A magnesium–carbon defect pair (Mg$_{Al}$–C$_{Al}$) in sapphire (Al$_{2}$O$_{3}$) (in its lowest form at each charge) was studied in r2SCAN meta-GGA (remark: its two charges lie on unlike sites or axes; not checked against measurements), where its (0/1+) thermodynamic transition level above the valence band edge equals 0.29 eV, its ∂(ε(+1/0) − E$_{VBM}$)/∂P equals -8 meV/GPa and its pressure derivative of the (+1/0) level depth below the conduction-band minimum equals 58 meV/GPa.